DFT results

Formula; Theory; Nearest-neighbour F_ads–Ir_surf distance [Å]; Length of the Ir–C bond in the adsorbed state [Å]; Adsorbate C–C bond length [Å]; Longest intra-adsorbate Ir-F bond length [Å]
Ir(C2H4)F5 on Ir(111); rev-vdW-DF2; 2.09; 2.12; 1.41; 2.08